First-principles data

Crystal  Space group  Functional  Result
CuAsSe2  Pna21  DFT-r2SCAN  electrons per atom (filled shells, Cu 3d) 9.7; band centre from the valence band top (filled shells, Cu 3d) -2.19 eV; electrons per atom (filled shells, As 4s) 1.9; band centre from the valence band top (filled shells, As 4s) -10.91 eV; electrons per atom (filled shells, As 4p) 2.8; electrons per atom (filled shells, Se 4p) 4.5
Hf2TiRh  No. 123  DFT-r2SCAN  electrons per atom (filled shells, Hf 5d) 3.0; band centre from the Fermi level (filled shells, Hf 5d) -2.13 eV; electrons per atom (filled shells, Ti 3d) 3.0; band centre from the Fermi level (filled shells, Ti 3d) -1.20 eV; electrons per atom (filled shells, Rh 4d) 8.2; band centre from the Fermi level (filled shells, Rh 4d) -3.10 eV